Calculations on Mo3 N1 Zn2 in P4₁32 with r2SCAN+D3(BJ) yield a formation enthalpy of -0.23 eV per atom.
Calculations on Ca2 Si2 Sr1 Zn2 in R3̄m with hybrid DFT (HSE06) (remark: doubtful: it includes the strain energy of another functional's geometry) yield a formation enthalpy of -0.38 eV per atom.
Calculations on C1 Hf2 N4 Si1 Zr6 in C2 with DFT (PBEsol) yield a formation enthalpy of -1.25 eV per atom.
Calculations on Ge5 Si1 in P2₁/m with hybrid DFT (HSE06) yield a formation enthalpy of 0.01 eV per atom.
With DFT (r2SCAN), we obtain for C1 Mo3 P1 in Cmcm a formation enthalpy of -0.28 eV per atom.
With hybrid DFT (HSE06), we obtain for Mg5 S3 Se2 in Immm a formation enthalpy of -1.51 eV per atom.
With DFT (PBEsol), we obtain for Al1 Sc4 Zn3 in R3̄m a formation enthalpy of -0.41 eV per atom.
Calculations on Cd1 S3 Te2 Zn4 in Imm2 with r2SCAN+D3(BJ) (remark: doubtful: it includes the strain energy of another functional's geometry) yield a formation enthalpy of -0.74 eV per atom.
Calculations on Hf4 Ni2 Pd1 Pt1 Si4 in Pm with LAK yield a formation enthalpy of -0.77 eV per atom.
Calculations on Hg1 Se2 Zn1 in I4̄2d with WC yield a formation enthalpy of -0.43 eV per atom.
With r2SCAN+rVV10, we obtain for Cs4 H12 Ni2 Pd1 Pt1 in C2/m (remark: doubtful: it includes the strain energy of another functional's geometry) a formation enthalpy of -0.26 eV per atom.
Calculations on Sc2Mn3Cd4 in Fmmm with hybrid DFT (HSE06) yield a formation enthalpy of -0.08 eV per atom.
With DFT (r2SCAN), we obtain for As1 B5 Bi1 P2 Sb1 in P1 a formation enthalpy of 0.08 eV per atom.
With SevenNet-l3i5 (machine-learned potential), we obtain for Bi1 Ga1 Hf2 Ni2 in I4̄2d a formation enthalpy of -0.47 eV per atom.
With vdW-DF-cx, we obtain for Cu1 Ge2 Hf1 in P4/nmm (remark: doubtful: it includes the strain energy of another functional's geometry) a formation enthalpy of -0.42 eV per atom.
With DFT (PBEsol), we obtain for Ir1 Ni3 Zr2 in R3̄m a formation enthalpy of -0.58 eV per atom.